{"compound": "Mn at the Ru(0001)/TiN(111) coincidence interface with N-terminated TiN", "system": "A = 1.01 nm² per solute, coincidence lattice of 16:13 surface meshes, azimuthal rotation 13.9°, TiN strained by 0.3% and 0.3%", "method": "RPBE", "remark": "not checked against measurements; an idealized interface, with no sites tried inside the TiN", "segregation energy from a substitutional site in bulk Ru (negative if bound) (most stable site) [eV]": -0.79}